r2SCAN + spin-orbit coupling predicts that C3H8N4O2 [No. 14] has a spin-orbit-induced spin splitting in the valence band of 0.00 meV, an α (VB spin splitting) of 0.00 eV Å, a spin-orbit-induced spin splitting in the conduction band of 0.00 meV and a conduction-band spin-splitting coefficient α of 0.00 eV Å.
r2SCAN + spin-orbit coupling predicts that CsH3P2O6 [P-1] has a spin-orbit-induced spin splitting in the valence band of 0.00 meV, an α (VB spin splitting) of 0.00 eV Å, a spin-orbit-induced spin splitting in the conduction band of 0.00 meV and a conduction-band spin-splitting coefficient α of 0.00 eV Å.
r2SCAN + spin-orbit coupling predicts that C13H22O5 [No. 2] has a spin-orbit-induced spin splitting in the valence band of 0.00 meV, an α (VB spin splitting) of 0.00 eV Å, a spin-orbit-induced spin splitting in the conduction band of 0.00 meV and a conduction-band spin-splitting coefficient α of 0.00 eV Å.
r2SCAN + spin-orbit coupling predicts that K2AgAsCl6 [No. 148] has a spin-orbit-induced spin splitting in the valence band of 0.00 meV, an α (VB spin splitting) of 0.00 eV Å, a spin-orbit-induced spin splitting in the conduction band of 0.00 meV and a conduction-band spin-splitting coefficient α of 0.00 eV Å.
r2SCAN + spin-orbit coupling predicts that Pb2HgO2(SO4) [No. 2] has a spin-orbit-induced spin splitting in the valence band of 0.00 meV, an α (VB spin splitting) of 0.00 eV Å, a spin-orbit-induced spin splitting in the conduction band of 0.00 meV and a conduction-band spin-splitting coefficient α of 0.00 eV Å.
r2SCAN + spin-orbit coupling predicts that HgGaCl4 [No. 2] has a spin-orbit-induced spin splitting in the valence band of 0.00 meV, an α (VB spin splitting) of 0.00 eV Å, a spin-orbit-induced spin splitting in the conduction band of 0.00 meV and a conduction-band spin-splitting coefficient α of 0.00 eV Å.
r2SCAN + spin-orbit coupling gives TlAgB2Br8 [No. 148] a spin-orbit-induced spin splitting in the valence band of 0.00 meV, an α (VB spin splitting) of 0.00 eV Å, a spin-orbit-induced spin splitting in the conduction band of 0.00 meV and a conduction-band spin-splitting coefficient α of 0.00 eV Å.
r2SCAN + spin-orbit coupling predicts that Li3GaP2 [No. 72] has a spin-orbit-induced spin splitting in the valence band of 0.00 meV, an α (VB spin splitting) of 0.00 eV Å, a spin-orbit-induced spin splitting in the conduction band of 0.00 meV and a conduction-band spin-splitting coefficient α of 0.00 eV Å.
r2SCAN + spin-orbit coupling gives Cs4K3NaF8 [R-3m] a spin-orbit-induced spin splitting in the valence band of 0.00 meV, an α (VB spin splitting) of 0.00 eV Å, a spin-orbit-induced spin splitting in the conduction band of 0.00 meV and a conduction-band spin-splitting coefficient α of 0.00 eV Å.
r2SCAN + spin-orbit coupling gives Cu3SeI [No. 1] a spin-orbit-induced spin splitting in the valence band of 10 meV, an α (VB spin splitting) of 0.46 eV Å, a spin-orbit-induced spin splitting in the conduction band of 12 meV and a conduction-band spin-splitting coefficient α of 0.53 eV Å.
r2SCAN + spin-orbit coupling gives Ca3SeO6 [No. 148] a spin-orbit-induced spin splitting in the valence band of 0.00 meV, an α (VB spin splitting) of 0.00 eV Å, a spin-orbit-induced spin splitting in the conduction band of 0.00 meV and a conduction-band spin-splitting coefficient α of 0.00 eV Å.
r2SCAN + spin-orbit coupling predicts that C20H15N2OP [P-1] has a spin-orbit-induced spin splitting in the valence band of 0.00 meV, an α (VB spin splitting) of 0.00 eV Å, a spin-orbit-induced spin splitting in the conduction band of 0.00 meV and a conduction-band spin-splitting coefficient α of 0.00 eV Å.
r2SCAN + spin-orbit coupling predicts that Rb3Au3Bi2 [No. 166] has a spin-orbit-induced spin splitting in the valence band of 0.00 meV, an α (VB spin splitting) of 0.00 eV Å, a spin-orbit-induced spin splitting in the conduction band of 0.00 meV and a conduction-band spin-splitting coefficient α of 0.00 eV Å.
r2SCAN + spin-orbit coupling gives LiSrNpO5 [C2/c] a spin-orbit-induced spin splitting in the valence band of 0.00 meV, an α (VB spin splitting) of 0.00 eV Å, a spin-orbit-induced spin splitting in the conduction band of 0.00 meV and a conduction-band spin-splitting coefficient α of 0.00 eV Å.
r2SCAN + spin-orbit coupling gives Bi2Sn3S6 [No. 12] a spin-orbit-induced spin splitting in the valence band of 0.00 meV, an α (VB spin splitting) of 0.00 eV Å, a spin-orbit-induced spin splitting in the conduction band of 0.00 meV and a conduction-band spin-splitting coefficient α of 0.00 eV Å.
r2SCAN + spin-orbit coupling gives BaMg2CrN4 [No. 31] a spin-orbit-induced spin splitting in the valence band of 0.00 meV and a spin-orbit-induced spin splitting in the conduction band of 0.00 meV.
r2SCAN + spin-orbit coupling gives NaInCl2F2 [No. 13] a spin-orbit-induced spin splitting in the valence band of 0.00 meV, an α (VB spin splitting) of 0.00 eV Å, a spin-orbit-induced spin splitting in the conduction band of 0.00 meV and a conduction-band spin-splitting coefficient α of 0.00 eV Å.
r2SCAN + spin-orbit coupling predicts that Ag2Sc2GeO6 [No. 12] has a spin-orbit-induced spin splitting in the valence band of 0.00 meV, an α (VB spin splitting) of 0.00 eV Å, a spin-orbit-induced spin splitting in the conduction band of 0.00 meV and a conduction-band spin-splitting coefficient α of 0.00 eV Å.
r2SCAN + spin-orbit coupling predicts that LaInTe2 [No. 38] has a spin-orbit-induced spin splitting in the valence band of 42 meV, an α (VB spin splitting) of 0.78 eV Å, a spin-orbit-induced spin splitting in the conduction band of 0.00 meV and a conduction-band spin-splitting coefficient α of 0.42 eV Å.
r2SCAN + spin-orbit coupling predicts that K4SrCl6 [No. 167] has a spin-orbit-induced spin splitting in the valence band of 0.00 meV, an α (VB spin splitting) of 0.00 eV Å, a spin-orbit-induced spin splitting in the conduction band of 0.00 meV and a conduction-band spin-splitting coefficient α of 0.00 eV Å.
r2SCAN + spin-orbit coupling predicts that Ga2(SO4)(TeO3)(OH)2 [P21/m] has a spin-orbit-induced spin splitting in the valence band of 0.00 meV, an α (VB spin splitting) of 0.00 eV Å, a spin-orbit-induced spin splitting in the conduction band of 0.00 meV and a conduction-band spin-splitting coefficient α of 0.00 eV Å.
r2SCAN + spin-orbit coupling predicts that RbKGa2F8 [No. 82] has a spin-orbit-induced spin splitting in the valence band of 0.00 meV and a spin-orbit-induced spin splitting in the conduction band of 0.00 meV.
r2SCAN + spin-orbit coupling predicts that Na3BaSr2As2P [No. 38] has a spin-orbit-induced spin splitting in the valence band of 0.00 meV, an α (VB spin splitting) of 0.11 eV Å and a spin-orbit-induced spin splitting in the conduction band of 0.00 meV.
r2SCAN + spin-orbit coupling gives CsAu2PSe4 [I222] a spin-orbit-induced spin splitting in the valence band of 39 meV, an α (VB spin splitting) of 0.30 eV Å and a spin-orbit-induced spin splitting in the conduction band of 21 meV.
r2SCAN + spin-orbit coupling gives Cs2NiU3O12 [No. 166] a spin-orbit-induced spin splitting in the valence band of 0.00 meV, an α (VB spin splitting) of 0.00 eV Å, a spin-orbit-induced spin splitting in the conduction band of 0.00 meV and a conduction-band spin-splitting coefficient α of 0.00 eV Å.
r2SCAN + spin-orbit coupling predicts that Na2HgF4 [No. 141] has a spin-orbit-induced spin splitting in the valence band of 0.00 meV, an α (VB spin splitting) of 0.00 eV Å, a spin-orbit-induced spin splitting in the conduction band of 0.00 meV and a conduction-band spin-splitting coefficient α of 0.00 eV Å.
r2SCAN + spin-orbit coupling gives RbTlCl2 [P4/mmm] a spin-orbit-induced spin splitting in the valence band of 0.00 meV, an α (VB spin splitting) of 0.00 eV Å, a spin-orbit-induced spin splitting in the conduction band of 0.00 meV and a conduction-band spin-splitting coefficient α of 0.00 eV Å.
r2SCAN + spin-orbit coupling predicts that Zr2CoRhAs2 [No. 6] has a spin-orbit-induced spin splitting in the valence band of 0.00 meV and a spin-orbit-induced spin splitting in the conduction band of 1 meV.
r2SCAN + spin-orbit coupling gives ScTaO4 [P21/c] a spin-orbit-induced spin splitting in the valence band of 0.00 meV, an α (VB spin splitting) of 0.00 eV Å, a spin-orbit-induced spin splitting in the conduction band of 0.00 meV and a conduction-band spin-splitting coefficient α of 0.00 eV Å.
r2SCAN + spin-orbit coupling predicts that C20H26FNO2 [No. 1] has a spin-orbit-induced spin splitting in the valence band of 0.00 meV and a spin-orbit-induced spin splitting in the conduction band of 0.00 meV.
r2SCAN + spin-orbit coupling gives SrCeMoN4 [No. 11] a spin-orbit-induced spin splitting in the valence band of 0.00 meV, an α (VB spin splitting) of 0.00 eV Å, a spin-orbit-induced spin splitting in the conduction band of 0.00 meV and a conduction-band spin-splitting coefficient α of 0.00 eV Å.
r2SCAN + spin-orbit coupling predicts that Tl2Te3O7 [P-1] has a spin-orbit-induced spin splitting in the valence band of 0.00 meV, an α (VB spin splitting) of 0.00 eV Å, a spin-orbit-induced spin splitting in the conduction band of 0.00 meV and a conduction-band spin-splitting coefficient α of 0.00 eV Å.